{"compound": "cubic LiEu4B3N6", "space_group": "Im-3m, No. 229", "method": "r2SCAN meta-GGA", "mean Bader atomic volume of lithium [Å3]": 3.3, "mean Bader atomic volume of europium [Å3]": 18.4, "mean Bader atomic volume of boron [Å3]": 3.6, "mean Bader atomic volume of nitrogen [Å3]": 18.1}
{"compound": "YAu2Bi", "space_group": "Fm-3m", "method": "r2SCAN meta-GGA", "mean Bader atomic volume of yttrium [Å3]": 15.4, "mean Bader atomic volume of gold [Å3]": 25.7, "mean Bader atomic volume of bismuth [Å3]": 24.8}
{"compound": "tetragonal Y5Ge2Sb", "space_group": "I4/mcm, No. 140", "method": "r2SCAN meta-GGA", "mean Bader atomic volume of yttrium [Å3]": 19.3, "mean Bader atomic volume of germanium [Å3]": 32.9, "mean Bader atomic volume of antimony [Å3]": 44.3}
{"compound": "Pt5Zn2Al", "space_group": "Pbam", "method": "r2SCAN meta-GGA", "mean Bader atomic volume of platinum [Å3]": 18.4, "mean Bader atomic volume of zinc [Å3]": 9.8, "mean Bader atomic volume of aluminum [Å3]": 4.6}
{"compound": "monoclinic C16H12CdN6O4", "space_group": "C2/c, No. 15", "method": "r2SCAN+rVV10", "mean Bader atomic volume of cadmium [Å3]": 15.0, "mean Bader atomic volume of carbon [Å3]": 8.8, "mean Bader atomic volume of oxygen [Å3]": 15.9, "mean Bader atomic volume of nitrogen [Å3]": 14.4, "mean Bader atomic volume of hydrogen [Å3]": 5.8}
{"compound": "rhombohedral CaTi4(AsO4)6", "space_group": "R-3, No. 148", "method": "r2SCAN meta-GGA", "mean Bader atomic volume of calcium [Å3]": 13.3, "mean Bader atomic volume of titanium [Å3]": 6.8, "mean Bader atomic volume of arsenic [Å3]": 7.6, "mean Bader atomic volume of oxygen [Å3]": 16.0}
{"compound": "monoclinic Rb3La2ScTe6", "space_group": "C2/m, No. 12", "method": "r2SCAN+rVV10", "mean Bader atomic volume of rubidium [Å3]": 30.1, "mean Bader atomic volume of lanthanum [Å3]": 23.8, "mean Bader atomic volume of scandium [Å3]": 12.5, "mean Bader atomic volume of tellurium [Å3]": 51.4}
{"compound": "rhombohedral Am6WO12", "space_group": "R-3, No. 148", "method": "r2SCAN meta-GGA", "mean Bader atomic volume of americium [Å3]": 17.8, "mean Bader atomic volume of tungsten [Å3]": 9.0, "mean Bader atomic volume of oxygen [Å3]": 13.6}
{"compound": "orthorhombic Ni14PtCu", "space_group": "Amm2, No. 38", "method": "r2SCAN meta-GGA", "mean Bader atomic volume of nickel [Å3]": 10.7, "mean Bader atomic volume of platinum [Å3]": 16.1, "mean Bader atomic volume of copper [Å3]": 10.2}
{"compound": "hexagonal HoHSe", "space_group": "P-6m2, No. 187", "method": "r2SCAN meta-GGA", "mean Bader atomic volume of holmium [Å3]": 14.6, "mean Bader atomic volume of hydrogen [Å3]": 7.3, "mean Bader atomic volume of selenium [Å3]": 26.8}
{"compound": "tetragonal MgIr2Al2", "space_group": "P4/mbm, No. 127", "method": "r2SCAN meta-GGA", "mean Bader atomic volume of magnesium [Å3]": 5.8, "mean Bader atomic volume of iridium [Å3]": 29.1, "mean Bader atomic volume of aluminum [Å3]": 5.2}
{"compound": "trigonal Cs3Ta5O14", "space_group": "P31m, No. 157", "method": "r2SCAN meta-GGA", "mean Bader atomic volume of cesium [Å3]": 35.2, "mean Bader atomic volume of tantalum [Å3]": 11.5, "mean Bader atomic volume of oxygen [Å3]": 18.2}
{"compound": "hexagonal UIrSn", "space_group": "P-62m, No. 189", "method": "r2SCAN meta-GGA", "mean Bader atomic volume of uranium [Å3]": 20.7, "mean Bader atomic volume of iridium [Å3]": 23.9, "mean Bader atomic volume of tin [Å3]": 19.8}
{"compound": "tetragonal Ca11Re4O24", "space_group": "I41, No. 80", "method": "r2SCAN meta-GGA", "mean Bader atomic volume of calcium [Å3]": 11.6, "mean Bader atomic volume of rhenium [Å3]": 8.9, "mean Bader atomic volume of oxygen [Å3]": 13.8}
{"compound": "monoclinic NH4ScAs2O7", "space_group": "P21/c, No. 14", "method": "r2SCAN meta-GGA", "mean Bader atomic volume of nitrogen [Å3]": 16.0, "mean Bader atomic volume of hydrogen [Å3]": 2.6, "mean Bader atomic volume of scandium [Å3]": 8.4, "mean Bader atomic volume of arsenic [Å3]": 7.9, "mean Bader atomic volume of oxygen [Å3]": 17.0}
{"compound": "HfZn8", "space_group": "I4/mmm", "method": "r2SCAN meta-GGA", "mean Bader atomic volume of hafnium [Å3]": 15.3, "mean Bader atomic volume of zinc [Å3]": 14.9}